- C1 Si1 in F-43m, C interstitial atom at the C core of the edge-type Lomer dislocation, Burgers vector 1/2⟨110⟩, line along ⟨110⟩, glide plane (001), core structure: 5/7 ring, one defect per 12.3 Å of line: r2SCAN (remark: the crystal between the cell's cores is strongly sheared) separation between the most favourable binding site and the centre of the dislocation core in charge state +1 0.0 Å, Voronoi excess volume, before segregation, of its most favourable core site at charge +1 -0.8 %
- Ga7AlAs8 in F-43m, Si on Al's site, an ordered alloy, in the growth that favours it most, with chemical potentials relative to the elements of -0.16 eV for Si and -1.16 eV for Al: r2SCAN with HSE06 band edges (remark: not checked against measurements) formation energy at the VBM for charge state +1 -0.42 eV, formation energy at the VBM for charge state -1 3.24 eV, defect formation energy E^f for a mid-gap Fermi level 0.32 eV
- amorphous Ga2O3, Ga atom (neighbours O at 1.88, 1.93, 1.97, 2.02 and 2.24 Å; nearest metal Ga at 2.70 Å; 3.68 Å from the defect) at an O vacancy (charge +2; the missing O was bonded to 3 Ga; nearest metals Ga at 1.7 Å, Ga at 2.0 Å, Ga at 2.8 Å, Ga at 3.3 Å and Ga at 3.3 Å): HSE06 on r2SCAN geometries (remark: such values missed their lab check; a learned potential made the glass; includes a lasting rearrangement of the glass; the sign means little, as η is near 1) ⁷¹Ga C_Q 33.2 MHz, electric field gradient asymmetry parameter 0.90
- ferroelectric Pca2_1 Hf0.5Zr0.5O2(001) film sandwiched between Ti-terminated TiN(111) electrodes under short-circuit conditions, 8 cation planes thick, ordered alloy, rock-salt TiN strained to fit the film, single domain, polarization counted from cubic fluorite, with Ge in place of all the outermost cations at its top interface, at the top electrode: spin-polarized r2SCAN+rVV10 on geometries relaxed without spin (remark: the same calculation in r2SCAN+rVV10 missed its lab check; an interface reacted; includes any change in the interface's bonding) ΔΦ_B for electrons (P away from electrode − P toward electrode) 0.64 eV
- Ga1 In1 O4 Zn1 in P2/m, magnesium replacing zinc paired with an interstitial fluorine atom, with its cations ordered, net spin 1 μB at charge 0 and 0 μB at charge -1: HSE06 (remark: the same atoms are lower as another defect; such values missed their lab check) effective vibrational energy ħΩ of the charge 0 state along the 0/-1 configuration coordinate 19 meV, relaxation energy in charge state -1, from the equilibrium geometry of charge state 0 1.86 eV, Huang-Rhys parameter for charge state -1, from the relaxed geometry of charge state 0 53, effective vibrational energy ħΩ of the charge -1 state along the 0/-1 configuration coordinate 32 meV
- (001) face of fluorinated anatase TiO2 with a terminal F coverage of 4.7 per nm², etch step HBr(g) → Br (on 1 Ti) + H (on 1 O), with the surface's Ti-F formed (HBr splitting its H-Br bond, starting over Ti and O), 1.28 nm² cell: r2SCAN+rVV10 (remark: not checked against measurements; a higher saddle may lie on the way; the saddle covers only a later part of the step; the saddle covers only part of the step) activation barrier in the reverse direction 0.75 eV
- Rh1 Si1 in Pnma, migration of the chlorine interstitial, at rest Cl takes a site of Si and pushes that atom out, in the fastest direction, along [010], under 1 bar of Cl2, as if the solution stayed dilute and no compound formed: r2SCAN + harmonic transition-state theory (remark: not checked against measurements; the small cell strains the saddle, raising its energy; one hop wasn't confirmed by a DFT saddle, so a barrier may be higher) log10 permeability in atoms/(m·s) at 100 °C -66.4, log10 permeability in atoms/(m·s) at 400 °C -28.9, log10 permeability in atoms/(m·s) at 800 °C -11.5
- gas-phase dissociation SbCl2(NEtMe)⁺ → SbCl(NEtMe) + Cl⁺: ωB97M-V//ωB97X-D3(BJ) (remark: not checked against measurements; the ion is at best metastable) dissociation energy at 0 K 8.46 eV
- amorphous 4:2:3 indium-gallium-zinc oxide, O atom (of a hydroxyl; neighbours In at 2.17 Å (which has 5 O), In at 2.32 Å (6 O), In at 2.34 Å (6 O); H at 0.974 Å; 0.97 Å from the defect) at interstitial H (charge +1; as a hydroxyl; nearest metals Zn at 2.4 Å, In at 2.4 Å, In at 2.7 Å, In at 2.8 Å and In at 3.0 Å): LAK with a full core hole on r2SCAN geometries (remark: such values missed their lab check; a learned potential made the glass) ΔE_onset (O K-edge XAS, relative to the same atom without the defect) 2.00 eV, defect-induced shift of the same atom's O K-edge absorption centroid 1.11 eV
- initially bare rutile GeO2(110), after adsorbing 3.7 HF per nm², removal of one surface atom as H2O(g), 1.07 nm² cell: RPBE//r2SCAN+rVV10 (remark: not checked against measurements; an upper bound; sensitive to the slab's thickness) removal energy of the most easily removed site found, with surface species providing any ligands 2.38 eV
- the gas-phase silylation MoO2(acac)2 + SiH2Cl2 → MoO2(SiHCl2)(acac) + Hacac, Hacac: acetylacetone (enol), acac: acetylacetonate: ωB97X-D3(BJ) activation entropy ΔS‡ at 298 K and 1 bar for the singlet pathway from isolated reactants -179.7 J/(mol K), ZPE contribution to ΔH‡ relative to the separated reactants on the singlet surface 5.1 kJ/mol
- W self-diffusion along the Σ9 (221)[1-10] symmetric tilt grain boundary in bcc W: RPBE (remark: the same calculation in r2SCAN missed its lab check) E_m^vac along [1-10] for W 0.73 eV, E_m^vac along [11-4] for W 1.75 eV
- a Si dangling bond (backed by two Si and one O) with added NH2 near the interface of La-doped HfO2/SiO2 on Si(001), 0.4 Å into the Si from interface 4, the lower (001) face of Si against SiO2: HSE06 (remark: one site in one model; its depth differs with its charge) total spin moment in charge state 0 0.00 Bohr magnetons
- reaction H2* → 2 H* on Ru/Si-terminated CsCl-type RuSi(110) precovered with 8.2 Cl per nm², 0.97 nm² cell: optB88-vdW//rev-vdW-DF2 (remark: not checked against measurements; the layer rearranges into a higher form than its reference, and a lower one may exist; the surface itself rearranges; the layer rearranges into a lower form than its reference; the layer has a lower arrangement that the search missed; the search may have missed a lower arrangement of the layer) reaction energy relative to isolated adsorbed species, without coadsorbate interactions 0.58 eV
- bare Ni(111), reaction SiMe3(NMe2) → SiMe3* + NMe2* (dissociative adsorption), 0.83 nm² cell: r2SCAN+rVV10 (remark: this method missed its lab check on barriers; a lower path may exist; other bonds change too; the saddle covers only part of the step; the saddle may be that of another motion) activation energy from the adsorbed state 0.97 eV, apparent barrier referenced to separated reactants -0.21 eV, ΔE‡_rev 1.04 eV, overall kinetic barrier (largest cumulative energy climb between any state and a later one) 0.97 eV
- α-quartz SiO2 in P3221, B on Si's site next to interstitial Na, charge -1, spin 1/2, about C1 symmetry: r2SCAN on HSE06 geometries (remark: this charge is never the stable one) N↑ − N↓ summed over all B atoms 0.00 electrons, N↑ − N↓ summed over all Na atoms 0.00 electrons, N↑ − N↓ summed over all O atoms 0.47 electrons, N↑ − N↓ summed over all Si atoms 0.53 electrons